Calculated properties

Calculations on the (111) surface of Na2RuO3 (C2/c) (ending in O over O) with r2SCAN yield a local moment on the ruthenium atoms nearest the surface of 0.89 μ_B. With r2SCAN, we obtain for the (101) surface plane of tetragonal Ba$_{2}$CaO$_{2}$F$_{2}$ (I4/mmm, #139) (outermost layer CaO, subsurface F, from the bulk band edges) an electron affinity χ of 0.58 eV.